transition-state theory on rev-vdW-DF2//r²SCAN+rVV10 run on clean (0001) facet of Ru, reaction HfCp(NMe2)3 → C11H22HfN3* + H* (by C-H scission; HfCp(NMe2)3 = (cyclopentadienyl)tris(dimethylamido)hafnium) at a full inhibitor layer of 1,3-dimethylimidazol-2-ylidene (bound by IMe → C5H7N2* + ½ H2; 3.8 per nm²), 1.57 nm² periodic slab, gas held at 10 Pa (remark: not checked against measurements; from a constrained structure, not a true saddle; the final products' energy is unknown; with estimated vibrations) finished: log10 of the net rate per site in s⁻¹, ignoring competing reactions (150 °C) = -45.2, log10 of the net rate per site in s⁻¹, ignoring competing reactions (250 °C) = -37.9, log10 of the net rate per site in s⁻¹, ignoring competing reactions (350 °C) = -32.9
transition-state theory on optB88-vdW//r²SCAN+rVV10 run on non-crystalline SiO2 with 4.1 surface OH groups per square nanometer, reaction O-H* + MoCl5 → O-MoCl4* + HCl at a full inhibitor layer of methanesulfonic acid (bound by MeSO3H + OH* → CH3SO3* + H2O; 3.4 per nm²), 1.45 nm² periodic slab, gas held at 10 Pa (remark: not checked against measurements; a higher saddle may lie on the way; one patch of a glass that a learned potential made; the slab has a lower form; with estimated vibrations) finished: log10 of the net rate per site in s⁻¹, ignoring competing reactions (250 °C) = -17.5, log10 of the net rate per site in s⁻¹, ignoring competing reactions (400 °C) = -13.7, log10 of the net rate per site in s⁻¹, ignoring competing reactions (550 °C) = -11.3
transition-state theory on HSE06-D3(BJ)//r²SCAN+rVV10 run on non-crystalline Al2O3 with 7.2 surface OH groups per square nanometer, reaction [C6H6N]* + MoO2Br2 → Br* + [C6H6N]MoO2Br at a full inhibitor layer of aniline (bound by aniline + OH* → C6H6N* + H2O; 4.5 per nm²), 1.11 nm² periodic slab, gas held at 10 Pa (remark: not checked against measurements; from a constrained structure, not a true saddle; one patch of a glass that a learned potential made; the slab has a lower form; the top may be a constrained point on the way into the layer; with estimated vibrations) finished: log10 of the net rate per site in s⁻¹, ignoring competing reactions (250 °C) = -12.3, log10 of the net rate per site in s⁻¹, ignoring competing reactions (400 °C) = -9.8, log10 of the net rate per site in s⁻¹, ignoring competing reactions (550 °C) = -8.1
transition-state theory on optB88-vdW//r²SCAN+rVV10 run on clean (110) facet of W, reaction Hf(NMe2)4 → Hf(NMe2)3* + NMe2* (Hf(NMe2)4 = tetrakis(dimethylamido)hafnium) at a full inhibitor layer of ethanethiol (bound by EtSH → C2H5S* + ½ H2; 6.1 per nm²), less one molecule per cell,, 1.48 nm² periodic slab, gas held at 10 Pa (remark: not checked against measurements; an unconfirmed saddle; the product can fall back, so it assumes a further step that takes 1 s; with estimated vibrations) finished: log10 of the net rate per site in s⁻¹, ignoring competing reactions (150 °C) = -25.8, log10 of the net rate per site in s⁻¹, ignoring competing reactions (250 °C) = -24.6, log10 of the net rate per site in s⁻¹, ignoring competing reactions (350 °C) = -23.8
transition-state theory on ωB97M-V//r²SCAN+rVV10 run on amorphous Si3N4 with 4.3 NH2 and 4.3 NH per nm², reaction N-H* + Hf(MeCp)2Me2 → N-Hf(MeCp)2Me* + CH4 (Hf(MeCp)2Me2 = dimethylbis(methylcyclopentadienyl)hafnium) at a full inhibitor layer of acetylacetone (enol) (bound by Hacac + NH2* → C5H7O2* + NH3; 3.4 per nm²), less one molecule per cell,, 1.16 nm² cell, gas at 10 Pa (remark: not checked against measurements; a spectator ligand has slipped on or left its metal; its edge-sharing tetrahedra may be unusually reactive; one patch of a glass that a learned potential made; the slab has a lower form; with estimated vibrations) finished: log10 of the net rate per site in s⁻¹, ignoring competing reactions (150 °C) = -21.8, log10 of the net rate per site in s⁻¹, ignoring competing reactions (250 °C) = -18.3, log10 of the net rate per site in s⁻¹, ignoring competing reactions (350 °C) = -15.9